DFT-HSE06 run on C occupying one Si site near the interface between (0001)-oriented 4H-SiC and its Al₂O₃ overlayer, 3.4 Å into 4H-SiC from interface 1 (Si face, (0001), 4H-SiC/Al₂O₃), site bonded to 4 C (remark: one site in one model) finished: total spin magnetisation in charge state -2 = 0.00 μB, shortest bond length of the C atom, to C, charge state -2 = 1.600 Å, intrinsic atomic orbital charge, C atom, q = -2 = -0.25 e
HSE06-D3(BJ) on r²SCAN+rVV10 geometries run on one H atom on a suspended h-BN monolayer with a V_B whose 3 rim atoms are O-substituted, atom at the site where it lands finished: total spin moment Ms = 1 μB, calculated Γ-point energy gap Eg in a supercell with 71 sheet atoms = 5.54 eV
DFT-HSE06 run on Si vacancy with added H near the interface of Si₃N₄ on Si(001), at a depth of 3.8 Å in the Si from interface 1 (remark: one site in one model) finished: total spin magnetisation in charge state 0 = 1 μB, nearest-neighbor distance of the H atom, to Si, charge state 0 = 1.493 Å, intrinsic atomic orbital charge, H atom, q = 0 = -0.09 e, largest Hirshfeld atomic magnetic moment, on Si, in charge state 0 = 0.49 μB
HSE06+D3(BJ) run on H interstitial near the amorphous Al₂O₃/monolayer WSe₂ interface, 0.4 Å on the monolayer WSe₂ side of interface 2, bonded to 1 oxygen at charge +1 but to 1 aluminum at charge -1 (remark: one site in one model; a charge may be bound only by the small cell) finished: total spin magnetisation in charge state 0 = 1 μB, nearest-neighbor distance of the H atom, to Se, charge state 0 = 1.537 Å, intrinsic atomic orbital charge, H atom, q = 0 = 0.01 e, largest Hirshfeld atomic magnetic moment, on W, in charge state 0 = 0.61 μB
DFT-HSE06 run on interstitial O near the interface of SiO2 on 4H-SiC(11-20), 1.4 Å into the 4H-SiC from interface 1, bonded to 2 Si at charge +2, bonded to 3 Si at charge -2 (remark: one site in one model; the defect moves or rebonds away from this site) finished: total spin magnetisation in charge state -1 = 1 μB, nearest-neighbor distance of the O atom, to Si, charge state -1 = 1.579 Å, intrinsic atomic orbital charge, O atom, q = -1 = -0.94 e, largest Hirshfeld atomic magnetic moment, on Si, in charge state -1 = 0.50 μB
DFT-HSE06 run on O monovacancy next to 2 La substituted for 2 Hf near the interface of amorphous SiO₂ capped with amorphous HfO₂, depth in a-HfO₂ = 2.7 Å, relative to interface 1 (remark: one site in one model) finished: total spin magnetisation in charge state +1 = 1 μB, largest Hirshfeld atomic magnetic moment, on O, in charge state +1 = 0.47 μB
DFT-HSE06 run on interstitial oxygen near the interface between SiO₂ and Si(001), 1.3 Å into the Si from interface 1, bonded to 2 Si at charge 0 (remark: one site in one model; the defect moves or rebonds away from this site) finished: total spin magnetisation in charge state 0 = 0.00 μB, nearest-neighbor distance of the O atom, to Si, charge state 0 = 1.606 Å, intrinsic atomic orbital charge, O atom, q = 0 = -0.93 e
DFT-HSE06 run on a Ga vacancy with added 3 H near the interface of Al2SiO5 on GaN(0001), 3.5 Å into the GaN from interface 1, the Ga face, (0001), of GaN against Al2SiO5 (remark: one site in one model; its depth differs with its charge) finished: total spin magnetisation in charge state +4 = 2 μB, largest Hirshfeld atomic magnetic moment, on N, in charge state +4 = 0.77 μB
DFT-HSE06 run on Ga-vacancy defect near the interface of a pseudomorphically strained Al₀.₅Ga₀.₅N epilayer on GaN(0001), 1.0-Å depth in GaN relative to interface 1, (0001) (Ga-polar) GaN face adjoining Al₀.₅Ga₀.₅N, bonded to 4 N atoms (remark: one site in one model) finished: total spin magnetisation in charge state -1 = 2 μB, shortest N–N internuclear distance across the vacancy with defect charge q = -1 = 3.48 Å, largest Hirshfeld atomic magnetic moment, on N, in charge state -1 = 0.74 μB
DFT-HSE06 run on F-decorated O vacancy near the interface of amorphous Al₂O₃ on amorphous SiO₂, depth in a-Al₂O₃ = 2.1 Å, relative to interface 1 (remark: one site in one model) finished: total spin magnetisation in charge state +1 = 0.00 μB, nearest-neighbor distance of the F atom, to Al, charge state +1 = 1.765 Å, intrinsic atomic orbital charge, F atom, q = +1 = -0.49 e
DFT-HSE06 run on O-vacancy–2H complex near the interface of a HfO₂/SiO₂ bilayer on Si₀.₇₅Ge₀.₂₅(001) strained to Si, 2.8 Å inside the amorphous SiO₂ layer, measured from interface 1 with the upper (001) face of Si₀.₇₅Ge₀.₂₅ (remark: one site in one model) finished: total spin magnetisation in charge state 0 = 0.00 μB
DFT-HSE06 run on an O vacancy with added H near the interface of SiO2 on the polar faces of GaN, 1.4 Å into the amorphous SiO2 from interface 2, the N face, (000-1), of GaN against SiO2 (remark: one site in one model) finished: total spin magnetisation in charge state 0 = 1 μB, nearest-neighbor distance of the H atom, to Si, charge state 0 = 1.451 Å, intrinsic atomic orbital charge, H atom, q = 0 = -0.17 e, largest Hirshfeld atomic magnetic moment, on Si, in charge state 0 = 0.47 μB